Calculated properties

[TASK] interstitial H near the interface of amorphous SiO2 on β-Ga2O3(010), 1.6 Å into the amorphous SiO2 from interface 2, bonded to 1 O at charge +1, bonded to 1 Ga at charge -1 (remark: one site in one model; a metastable level in HSE06; the H stays a proton, with its electrons on the stack's own atoms; the same calculation in HSE06 missed its lab check): transition level above valence band of β-Ga2O3 (+1/0) = 3.61 eV
[HSE06] an O vacancy with added N near the interface of amorphous Al2O3 on β-Ga2O3(-201), 0.7 Å into the amorphous Al2O3 from interface 2 (remark: one site in one model; a metastable level; includes a wider rearrangement of the stack; an unsure charge correction; this method missed its lab check): transition level above valence band of β-Ga2O3 (+5/+4) = 1.95 eV